First-principles data

B at an interstitial site in diamond-cubic Ge in Fd-3m was studied in DD-RSH-CAM (remark: an unsure finite-size correction; a lower state may be missing; the guest may have taken a host atom's site; spin-orbit coupling matters here, and is left out; this method missed its lab check), where its transition level above valence band (+1/-1) equals 0.51 eV and its transition level below conduction band (+1/-1) equals 0.20 eV.
NiSi in Pnma (isostructural with MnP, axes chosen so that b < a < c, pulled parallel to [011], only the axial stress nonzero) was studied in r²SCAN (remark: the structure may change to another form before the highest stress; not well converged with the k-mesh, so an early peak may not be real), where its true tensile stress (at 15% tensile strain) equals 12.7 GPa, its true tensile stress (at 17.5% tensile strain) equals 15.3 GPa, its true tensile stress (at 18.8% tensile strain) equals 16.7 GPa and its true tensile stress (at 19.4% tensile strain) equals 17.3 GPa.
Within ωB97X-D3(BJ), gaseous SnMeBr3⁺ (doublet, cation of: tribromo(methyl)tin) is found to have a Sn-C distance of 2.098 Å, a shortest Sn-Br distance (center to ligand) of 2.381 Å, a longest Sn-Br distance (center to ligand) of 2.521 Å, a smallest Br-Sn-Br angle of 70 degrees, a largest Br-Sn-Br angle of 110 degrees and a smallest Br-Sn-C angle of 115 degrees.
an intermediate minimum on the potential energy surface for the gas-phase ligand exchange MoO2Cl2 + BH3 → MoH(O)2Cl + BH2Cl (singlet, whose only reacting bonds are the old Mo-Cl and the new Mo-H, off the path) was studied in ωB97X-D3(BJ), where its Mo-Cl distance (bond that the reaction breaks) equals 2.28 Å, its Mo-Cl Mayer bond order (bond that the reaction breaks) equals 1.02, its B-H distance (bond that the reaction breaks) equals 2.81 Å, its B-H Mayer bond order (bond that the reaction breaks) equals 0.00, its Mo-H distance (bond that the reaction forms) equals 1.66 Å and its Mo-H Mayer bond order (bond that the reaction forms) equals 0.92.